First-principles data

With r2SCAN+U, we obtain for MgNi2IrO6 (R3, No. 146) an Ir–O nearest-neighbor distance of 1.92 Å, a Ni–O nearest-neighbor distance of 2.00 Å and a Mg–O nearest-neighbor distance of 2.01 Å.

Calculations on Hf2TiNi4Si4 (Immm, No. 71) with r²SCAN yield a Vzz(Hf) of -11.6 ×10²¹ V/m², an EFG asymmetry parameter η at the Hf site of 0.86, an unsigned quadrupole coupling constant (QCC) of Hf of 949 MHz, a Hf NQR frequency ν_NQR (highest line) of 187 MHz, a Vzz(Ti) of -1.31 ×10²¹ V/m² and an EFG asymmetry parameter η at the Ti site of 0.08.

Calculations on La2PtGa3 (Fmmm, No. 69) with r²SCAN yield an E_form of -0.9 eV atom⁻¹.

With r2SCAN with spin–orbit coupling, we obtain for Na2Y2HfS6 (C2/m, No. 12) a spin-orbit split-off energy of 0.13 eV, a VB spin splitting of 0.00 meV, a valence-band linear Rashba/Dresselhaus spin-splitting coefficient of 0.00 eV Å, a conduction-band spin splitting of 0.00 meV and a k-linear conduction-band spin-splitting coefficient of 0.00 eV Å.

With r²SCAN, we obtain for CuMgInF6 (P42nm, No. 102) a Vzz(Cu) of 1.59 ×10²¹ V/m², an EFG asymmetry parameter η at the Cu site of 0.18, an unsigned quadrupole coupling constant (QCC) of Cu of 8.47 MHz, a Cu NQR frequency ν_NQR (highest line) of 4.26 MHz, a Vzz(Mg) of 0.65 ×10²¹ V/m² and an EFG asymmetry parameter η at the Mg site of 0.50.

With r2SCAN with spin–orbit coupling, we obtain for LiZr(CO3)(PO4) (P21) a VB spin splitting of 0.00 meV and a conduction-band spin splitting of 17 meV.

Calculations on CoPt3O6 (Cmmm, No. 65) with r2SCAN+U yield a n(Co 3d) per atom summed over filled states of 7.2, a centre of gravity of the occupied Co 3d states with respect to the top of the valence band of -4.03 eV, a n(Pt 5d) per atom summed over filled states of 7.9, a centre of gravity of the occupied Pt 5d states with respect to the top of the valence band of -4.17 eV, a n(O 2p) per atom summed over filled states of 4.9 and a centre of gravity of the occupied O 2p states with respect to the top of the valence band of -5.50 eV.

Calculations on NiPt3Al2 (Cmmm, No. 65) with r²SCAN yield an imaginary part of the interband dielectric function at 3 eV of 12 and an imaginary part of the interband dielectric function at 5 eV of 6.9.

Calculations on Sc5P2 (P-1, No. 2) with r²SCAN yield a ⟨q_Bader⟩(Sc) of 0.94 e and a ⟨q_Bader⟩(P) of -2.36 e.

Calculations on Tl2AgPu3O12 (R-3m, No. 166) with r2SCAN+U yield a ΔE_hull of 229 meV per atom and a theoretical density of 8.17 g/cm³.

With r2SCAN+rVV10, we obtain for CsCl-type KCl a B/G of 1.72, a longitudinal sound velocity vL of 4.34 km/s, a shear wave velocity of 2.48 km/s, an average elastic wave velocity vm of 2.76 km/s, a Debye temperature (ΘD) of 277 K and a minimum lattice thermal conductivity κ_min of 0.59 W/m·K. Experimentally, KCl (Fm-3m) has a Debye temperature of 235 K (limit as T approaches 0 K). Experimentally, KCl (NaCl structure, Fm-3m) has a longitudinal speed of sound of 3.915 km/s (polycrystal, derived from elastic constants and density, VRH average). Experimentally, KCl (sylvite, Fm-3m) has a transverse speed of sound of 2.18 km/s.

Calculations on Cu2Th3S7 (P63, No. 173) with r²SCAN yield an E_form of -1.8 eV atom⁻¹.